Within r2SCAN+rVV10, NdAsSe (space group Pnma) (remark: 4f levels left out) is found to have a calculated bandgap energy of 0.00 eV. The (110) surface of LiAg4F5 (space group I4) was studied in DFT (r2SCAN), where its surface energy per unit area equals 0.53 J/m^2. The (130) surface of Sc7Al9O24 (space group Cm) was studied in DFT (r2SCAN), where its surface energy per unit area equals 1.85 J/m^2. Ag2PbSe3 (space group Cc) was studied in DFT (r2SCAN), where its atomic volume equals 28.8 Å³ per atom. Ir5Pt6Cu4 (space group P-3m1) was studied in DFT (r2SCAN), where its energy above the convex hull of competing phases equals 38 meV per atom, its cohesive energy per atom equals 5.74 eV/atom and its density of states at the Fermi level equals 0.68 per eV per atom. Within hybrid DFT (HSE06), SrC2O2N2 (space group #161) is found to have a calculated bandgap energy of 5.56 eV. Y2Hf2NbN6 (space group C2/m) was studied in DFT (r2SCAN), where its atomic volume equals 13.4 Å³ per atom. Within r2SCAN+rVV10, ordered Cs0.5Li0.5I (space group #36) is found to have a shear elastic modulus of 7 GPa and an elastic modulus (E) of 17 GPa. CuIr2O6 (space group P321) was studied in DFT (r2SCAN), where its shear elastic modulus equals 107 GPa and its elastic modulus (E) equals 280 GPa. MgCdZn2Be4Te8 (space group P-4) (carriers: holes) was studied in hybrid DFT (HSE06), where its m_h* in the lightest direction (HSE06) equals 0.49 m₀, its HSE06 hole effective mass along the heaviest direction equals 0.49 m₀, its assured DOS mass m_d* for holes from HSE06 equals 0.79 m₀, its p-type Fermi surface complexity factor calculated with the HSE06 hybrid functional equals 2.0, its assured HSE06 complexity factor for holes equals 2.0 and its smallest HSE06-calculated vertical energy distance from the hole band to the next band near the VB edge equals 0.00 eV. Within DFT (r2SCAN), SrCaBiTaO6 (11-20) (space group #146) is found to have a surface energy per unit area of 0.98 J/m^2. Within DFT (r2SCAN), Li4RhH4 (001) (space group #87) is found to have a surface energy per unit area of 0.67 J/m^2. Within DFT (r2SCAN), Ba7CuAl17Se32 (space group P1) is found to have an atomic volume of 28.7 Å³ per atom. Within r2SCAN+U, BaW2O6 (space group C2/m) (remark: the magnetic order is undecided) is found to have a largest atom-resolved magnetic moment of 0.45 μ_B, a magnetisation μ_0M of 0.17 T and an energy of the lowest non-ferromagnetic order relative to the ferromagnetic state of 0.0 meV per magnetic atom. alpha-PtO2 (space group P-3m1) was studied in optB86b-vdW, where its heat of formation equals -0.58 eV/atom. Experimentally, PtO2 (phase not stated) has a formation enthalpy of -133.98 kJ/mol (298 K). Mn5Sc3Ti4O16 (space group #1) was studied in r2SCAN+U, where its magnetization M equals 0.43 Bohr magnetons per atom. Within DFT (r2SCAN), BaTb2Ir6 (space group #164) is found to have an incompressibility of 177 GPa. CaO2 (001) (space group #139) was studied in r2SCAN+rVV10, where its ionization energy equals 5.67 eV. SnS (space group P63mc) was studied in r2SCAN+rVV10, where its magnetization M equals 0.00 Bohr magnetons per atom. Within DFT (r2SCAN), WReOs2 (space group #63) is found to have an incompressibility of 387 GPa. Within r2SCAN+rVV10, stannite-type Cu2HgSiTe4 (101) is found to have a surface energy per unit area of 0.49 J/m^2. Within DFT (r2SCAN), CsAgTe (space group #198) is found to have a heat of formation of -0.76 eV/atom. Within DFT (r2SCAN), MnFeOs2 (space group Cmcm) is found to have a largest atom-resolved magnetic moment of 3.08 μ_B, a magnetisation μ_0M of 0.02 T and an abs(P(E_F)) of 10 %. Ba3OSe2 (space group #129) was studied in hybrid DFT (HSE06), where its calculated bandgap energy equals 2.95 eV. Sc7Pd40Sn8Si (space group #139) was studied in DFT (r2SCAN), where its incompressibility equals 146 GPa. Within hybrid DFT (HSE06), PtZr2N2 (space group #164) is found to have a calculated bandgap energy of 0.00 eV. Within DFT (r2SCAN), RbSc4As3Te2 (space group #166) is found to have an atomic volume of 25.2 Å³ per atom. K2Pd3Se4 (space group Fmmm) was studied in DFT (r2SCAN), where its crystal density equals 5.07 g cm⁻³, its energy above the convex hull of competing phases equals -44 meV per atom and its cohesive energy per atom equals 3.49 eV/atom. Within DFT (r2SCAN), SnO(SO4) (space group #15) is found to have an incompressibility of 67 GPa. Within DFT (r2SCAN), La3Ni4 (space group #148) is found to have a shear elastic modulus of 17 GPa and an elastic modulus (E) of 47 GPa. Within DFT (r2SCAN), Ta2Co3Ga (20-21) (space group #194) is found to have a surface energy per unit area of 2.64 J/m^2. H(i) in ordered Ga1.5Al0.5O3 (space group #8) was studied in the study of a defect (r2SCAN, against HSE06's band edges), where its defect formation energy at mid-gap under the most favorable growth conditions equals 0.28 eV.